Simulation summary

optB86b-vdW on r²SCAN geometries gives the W_Al defect in rhodium aluminide (RhAl) [Pm3̄m, No. 221] (Δμ_i ≤ 0 and vacancy E_f ≥ 0 as the only bounds on the rich limits, no limits from other compounds) (remark: not checked against measurements) a solution energy (Rh-rich, W from bulk W) of 1.70 eV and a solution energy (Al-rich, W from bulk W) of 3.43 eV. ωB97M-V/SMD//B3LYP-D4 with no outer waters gives the aqueous conversion of [Hf(C4H4O4)(OH)2(H2O)2] (octahedral, singlet, ligand bound by 2 carboxyl O) to [Hf(C4H4O4)(OH)2(H2O)3] (pentagonal bipyramidal, singlet, ligand bound by 2 carboxyl O) (balanced by liquid water; ligand, in any protonation state: succinate) (remark: not checked against measurements) a standard Gibbs energy change at 25 °C of 20.2 kJ/mol.